{"compound": "CuAu2Sn4", "space_group": "C2/m, No. 12", "method": "r2SCAN", "average distance from the Cu site to its 8 nearest neighbors [Å]": 2.704}